Computed values

[DFT-PBEsol] orthorhombic ordered Cd0.75Zn0.25Te0.75Se0.25 (space group No. 38): formation enthalpy = -0.42 eV atom⁻¹
[rSCAN] beta-magnesium chloride, two-dimensional (2D) nanosheet, thickness 1 layer (remark: doubtful: it includes the strain energy of another functional's geometry): formation enthalpy = -2.14 eV atom⁻¹
[r2SCAN+rVV10] tetragonal iron(II) sulfide (space group No. 129), two-dimensional (2D) nanosheet, thickness 1 layer: formation enthalpy = -0.29 eV atom⁻¹
[DFT-PBE] orthorhombic CuAg2TaS2Te2 (space group No. 35): formation enthalpy = -0.42 eV atom⁻¹
[MACE-MPA-0 (machine-learned potential)] orthorhombic Ga2AlAsSb2 (space group No. 44): formation enthalpy = -0.22 eV atom⁻¹
[DFT-r2SCAN] PtNiSi2 (space group Pmc21): formation enthalpy = -0.58 eV atom⁻¹
[DFT (LDA)] tetragonal BaPbHf2O6 (space group No. 107): formation enthalpy = -3.37 eV atom⁻¹
[PET-OMat-S (machine-learned potential)] AuCu2Sn3 (space group Cm): formation enthalpy = -0.08 eV atom⁻¹